DFT results

We ran LAK on r2SCAN geometries on N-site-doped GaN (P63mc, [As]/([As]+[N]) = 6.25%, N_As = 2.7×10²¹ cm⁻³) (periodic dopants in charge state q = 0, undoped lattice parameters from r2SCAN, w/o SOC) (remark: not checked against measurements) and found that its dopant scattering strength for electrons 1.21 eV from the band edge at scattering vector 0.61 Å⁻¹, as rms matrix element times cell volume is 55 eV Å³.
When Sn on Ta's site in Ta5N6 [P63/mcm] (the lowest of the inequivalent sites) is calculated with r²SCAN (remark: not checked against measurements; the ideal crystal is unstable in this method), the solution energy of Sn relative to bulk Sn and bulk Ta is 4.35 eV.
When an O atom (bonded to 1 In and 2 Ga at 1.86 to 2.24 Å) in a-In–Ga–Zn–O with cation ratio In:Ga:Zn = 2:3:1 (quenched, defect-free, sample ID 4) is calculated with r²SCAN (remark: such values missed their lab check; a learned potential made the glass), the electric quadrupole coupling constant C_Q of the O-17 nucleus is 5.73 MHz and the asymmetry parameter η of the electric field gradient tensor is 0.48.
When gallium on the arsenic site near the interface of Al2O3 on cation-terminated In0.5Ga0.5As(001) (cation-terminated In0.5Ga0.5As(001)/Al2O3, lower face, interface 2, 7.9 Å inside the In0.5Ga0.5As, 2 Ga + 2 In site coordination) is calculated with HSE06 (remark: one site in one model; this method missed its lab check), the Fermi-contact term A_iso for Ga-69, atom of highest spin density, q = -1 is -5.6 MHz.
We ran transition-state theory with Eckart tunneling on PW6B95-D3(BJ)//ωB97X-D3(BJ) on the homogeneous gas reaction Ti(CH3)Cl3 + SiF2 → Ti(SiClF2)(CH3)Cl2 (bond insertion) (remark: the same calculation in ωB97M-V missed its lab check on rates; overstated, as the saddle lies below the reactants; may be far slower at low pressure) and found that its log₁₀ of the second-order rate constant (cm³ molecule⁻¹ s⁻¹) in the infinite-pressure limit at 100 °C is -14.0, its log₁₀ of the second-order rate constant (cm³ molecule⁻¹ s⁻¹) in the infinite-pressure limit at 200 °C is -14.2, its log₁₀ of the second-order rate constant (cm³ molecule⁻¹ s⁻¹) in the infinite-pressure limit at 300 °C is -14.2 and its log₁₀ of the second-order rate constant (cm³ molecule⁻¹ s⁻¹) in the infinite-pressure limit at 400 °C is -14.3.
We ran DD-PBE0 on HSE06 geometries on Mn on La's site in hexagonal La2O3 [P-3m1] (charge -1, spin 5/2, about C3v symmetry, nucleus: O with 1 Mn at 2.15 Å and 3 La at 2.33 Å, 2.15 Å from the atom with the most spin) and found that its ¹⁷O A_iso is -7.42 MHz, its ¹⁷O anisotropic HFCC A_aniso (A∥ = A_iso + 2A_aniso) is -1.17 MHz, its electric quadrupole interaction constant eQV_zz/h of O-17 is -1.75 MHz and its Voronoi atomic spin population ρ is 0.074 electrons.
When a B atom (in BCl2; bonded to 2 Cl, and to 2 Pt of the surface) of the adsorbed product of the step BCl3 → BCl2* + Cl* on clean (111) surface of platinum (0.94 nm⁻² coverage) is calculated with r2SCAN ΔSCF on r2SCAN+rVV10 geometries (remark: its lab check passed, but had no case like this; the program warned about the relaxation's electronic state; the product may have lower forms), the B 1s core-level binding energy (CLBE, Fermi-level reference, aligned to one measured peak) is 190.17 eV.
We ran rev-vdW-DF2 on the transition state for diffusion of F into the Al-terminated θ-CuAl2(001) surface (the most weakly bound atom of an adsorbed layer of 5.5 F atoms/nm² (4 per cell), with the others left on the surface, between its most stable site on the surface and that up to 2.15 Å deep) (remark: the saddle leads to a state with another adatom moved) and found that its max. host atom displacement (combined effect of all F in the cell) is 0.77 Å and its elastic energy stored in the cell's host lattice by all its fluorine atoms is 1.20 eV.
When interstitial H near the a-La2O3/a-HfO2 interface (6.3 Å from interface 2 in a-La2O3, bonded to 1 O for q = +1 and to 4 La for q = -1) is calculated with TASK (remark: one site in one model; a metastable level in HSE06; the H stays a proton, with its electrons on the stack's own atoms; the same calculation in HSE06 missed its lab check), the thermodynamic transition level ε(+1/0) relative to the valence band maximum of amorphous La2O3 is 3.92 eV.
When a surface Cu atom (bonded to 9 Cu, and to 2 C of the adsorbate; 0.2 Å above the adsorbate-free surface's top heavy atom) beside the adsorbed product of the step Et* → CH2=CH2* + H* (earlier: Et is adsorbed alone) on clean (111) surface of copper (1.14 nm⁻² coverage) is calculated with r2SCAN on r2SCAN+rVV10 geometries (remark: the product may have lower forms), the initial-state Bader charge of Cu (no core hole) is 0.13 e and the Bader charge on Cu in the core-hole state, including the charge of the hole is 0.60 e.
When the reaction O-H* + TaF5 → O-TaF4* + HF (first ligand exchange) on hydroxylated α-Al2O3 (0001) with a bridging OH density of 15.3 nm⁻² (1.37 nm² supercell) is calculated with r2SCAN+rVV10 (remark: not checked against measurements), the net energy change from isolated reactants to isolated products is -1.56 eV, the ΔE_rxn from separated reactants to products still adsorbed on the surface is -2.32 eV and the gaseous product desorption energy is 0.76 eV.
We ran r²SCAN on a Zn atom (neighbours O at 1.89, 1.93 and 1.96 Å; nearest metal Ga at 3.12 Å) in a-In–Ga–Zn–O with cation ratio In:Ga:Zn = 3:1:1 (quenched, defect-free, sample ID 8) (remark: not checked against measurements; a learned potential made the glass) and found that its initial-state Zn 1s binding energy relative to the average for zinc in the defect-free film is 0.82 eV.
We ran r2SCAN-D4//ωB97X-D3(BJ) on the gas-phase dissociative ionization e⁻ + SiF3(hmds) → SiF2(hmds) + F⁺ + 2 e⁻ (hmds: bis(trimethylsilyl)amido) (remark: not checked against measurements) and found that its thermodynamic threshold (T = 0 K) is 24.39 eV.
When grain-boundary diffusion of Cl in the Σ9 (114)[1-10] symmetric tilt boundary of bcc Mo is calculated with RPBE (remark: the same calculation in r2SCAN missed its lab check), the E_seg relative to the most stable bulk Mo site (negative = bound) is -2.22 eV.
When an In atom (bonded to 6 O; 3.63 Å from the defect) at an O vacancy holding two H (charge 0; as two H on metals; the missing O was bonded to 4 In; nearest metals In at 2.1 Å, In at 2.2 Å, In at 2.3 Å, In at 2.4 Å and Ga at 3.2 Å) in a-In–Ga–Zn–O with cation ratio In:Ga:Zn = 4:1:1 is calculated with r²SCAN (remark: not checked against measurements; a learned potential made the glass; with the core hole its sign may differ), the initial-state In 1s binding energy relative to the average for indium in the defect-free film is 0.35 eV and the initial-state indium 1s core-electron binding energy minus that of the same atom without the defect is 0.11 eV.
When a substitutional aluminum impurity at the gallium site next to a substitutional calcium impurity at the gallium site in monoclinic gallium oxide (charge +1, spin 1, on the Ga site with 6 O at a mean 2.00 Å and the Ga site with 6 O at a mean 2.00 Å, about C1 symmetry, nucleus: O with 2 Ga at 1.90 to 2.07 Å and 1 Ca at 2.31 Å, with the most spin) is calculated with HSE06, the oxygen-17 hyperfine interaction tensor eigenvalue closest to zero is 35.2 MHz, the ¹⁷O HFC principal value A_ii (second largest in magnitude) is 36.5 MHz, the principal component of A(¹⁷O) with the largest absolute value is -154 MHz and the core correction A_1c to the ¹⁷O Fermi-contact hyperfine coupling is 53.6 MHz.